At the DFT-LDA level, ordered Nb₀.₅Ta₀.₅Al₃ in C2/m shows a formation energy per atom of -0.39 eV per atom.

At the PET-OMat-S (machine-learned potential) level, CdSb in P6₃mc shows a formation energy per atom of 0.15 eV per atom. Experiment gives CdSb (Pbca) a formation enthalpy of -15.1 kJ/mol, or -0.0781 eV/atom (298 K).

According to r2SCAN meta-GGA, ordered Ga₀.₅Al₀.₅P₀.₂₅Sb₀.₇₅ in P4̄m2 (remark: doubtful: it includes the strain energy of another functional's geometry) has a formation energy per atom of -0.27 eV per atom.

At the DFT (PBEsol) level, SbTaO4 in Cmmm shows a formation energy per atom of -2.13 eV per atom.

At the DFT (PBE) level, Re₂Pb in I4/mmm (remark: doubtful: it includes the strain energy of another functional's geometry) shows a formation energy per atom of 0.64 eV per atom.

According to revTPSS, SrHfRu₆Si₄ in P6/mmm (remark: doubtful: it includes the strain energy of another functional's geometry) has a formation energy per atom of -0.43 eV per atom.

According to r2SCAN meta-GGA, ZnSnO₃ in R32 (geometry optimized from trigonal R32) (remark: doubtful: it includes the strain energy of another functional's geometry) has a formation energy per atom of -1.72 eV per atom.

At the DFT-LDA level, NbS2 in P42/mnm shows a formation energy per atom of -1.17 eV per atom. Measurements on NbS2 (phase not stated) find a formation enthalpy of -356 kJ/mol (298.15 K).

According to SCAN, TlSe-type In₀.₅Ga₀.₅Te in I4/mcm (remark: doubtful: it includes the strain energy of another functional's geometry) has a formation energy per atom of -0.28 eV per atom.

At the WC level, TaC in F4̄3m shows a formation energy per atom of -0.08 eV per atom. Experimentally, TaC (phase not stated) has a formation enthalpy of -144.1 kJ/mol, or -0.7467 eV/atom (single crystal, 298.15 K, extrapolated to x = 1 from TaC_x data, oxygen bomb calorimetry).

According to PET-OMAD-S (machine-learned potential), Hf₃Ta₂ in P3m1 has a formation energy per atom of 0.17 eV per atom.

At the MS2 level, W₄N₃ in I4/mmm (remark: doubtful: it includes the strain energy of another functional's geometry) shows a formation energy per atom of 0.12 eV per atom.

According to r2SCAN meta-GGA, BiSbO₄ in Cmmm has a formation energy per atom of -1.41 eV per atom.

According to vdW-DF-C09, SrZrO₃ in P4/mbm has a formation energy per atom of -3.63 eV per atom. When SrZrO3 (Pnma) is measured, the formation enthalpy is -422.6 kcal/mol, or -3.665 eV/atom (298 K).

At the DFT-LDA level, YZrFe₄ in F4̄3m (remark: doubtful: it includes the strain energy of another functional's geometry) shows a formation energy per atom of -0.21 eV per atom.

At the MACE-MPA-0 (machine-learned potential) level, AlCNi3 in Pm-3m shows a formation energy per atom of -0.20 eV per atom.